Simulation summary

With HSE06, we obtain for tetragonal BaMoO₈SrW (I4̄) a lowest Γ-point phonon frequency excluding acoustic modes (imaginary reported as negative) of 79.71 cm^-1. Calculations on K2TeCl4 (I4/mmm) with vdW-DF2 yield a lowest Γ-point phonon frequency excluding acoustic modes (imaginary reported as negative) of 55.56 cm^-1. With PET-OMAD-S (machine-learned potential), we obtain for orthorhombic MgRhZn (Amm2) ((100)-plane biaxial strain: +3%, cell clamped out of plane) a lowest Γ-point phonon frequency excluding acoustic modes (imaginary reported as negative) of 66.14 cm^-1. With PBEsol, we obtain for monoclinic SSc₂Se₃Y₂ (Pm) (-2% (001) biaxial strain) a lowest Γ-point phonon frequency excluding acoustic modes (imaginary reported as negative) of 97.84 cm^-1. With SOGGA11, we obtain for tetragonal As₄BeMgSn₂ (I4̄) a lowest Γ-point phonon frequency excluding acoustic modes (imaginary reported as negative) of 45.19 cm^-1. With r2SCAN, we obtain for Al3B2As5 (Imm2) (-3% biaxial strain in the (100) plane) a lowest Γ-point phonon frequency excluding acoustic modes (imaginary reported as negative) of 79.12 cm^-1. With r2SCAN, we obtain for tetragonal Cu₂GaS₄Tl (I4̄) a lowest Γ-point phonon frequency excluding acoustic modes (imaginary reported as negative) of 66.49 cm^-1. With PET-OMat-S (machine-learned potential), we obtain for monoclinic P₆Pb₂SiZn₃ (C2) a lowest Γ-point phonon frequency excluding acoustic modes (imaginary reported as negative) of 58.83 cm^-1. Calculations on AgZnIn (F-43m) with LDA yield a lowest Γ-point phonon frequency excluding acoustic modes (imaginary reported as negative) of 116.3 cm^-1. Calculations on hexagonal AlGaN₂V₄ (P6̄m2) with PBEsol yield a lowest Γ-point phonon frequency excluding acoustic modes (imaginary reported as negative) of 105.1 cm^-1, a ρab (phonon-limited, 300 K) of 20.59 μΩ-cm, a phonon resistivity ρph parallel to c at T = 300 K of 62.88 μΩ-cm, a dimensionless electron–phonon coupling λel-ph of 0.484 and an electron mean free path λ (300 K) of 4.455 nm. With PBEsol, we obtain for cubic AlPt₄Ta (F4̄3m) a lowest Γ-point phonon frequency excluding acoustic modes (imaginary reported as negative) of -109.0 cm^-1. Calculations on orthorhombic MoSi₂Ti₃ (Cmmm) with PBEsol yield a lowest Γ-point phonon frequency excluding acoustic modes (imaginary reported as negative) of 163.2 cm^-1.